Computed values

With r²SCAN, we obtain for a Ti dopant on a vanadium site (site 2 of 2) in tetragonal V3Mo5 (P4/mmm) (x_Ti = 16.7%) a density of states within about 0.4 eV of the Fermi energy of 0.678 states/eV per atom.